Calculated properties

| Compound | Space group | Case | Method | Result |
|---|---|---|---|---|
| tetragonal pentavanadium trisilicide | - | (1 1 2)-oriented surface | r2SCAN | WF 3.97 eV |
| trigonal Pt2Al3 | No. 164 | - | r2SCAN | net magnetization 0.00 μB per atom |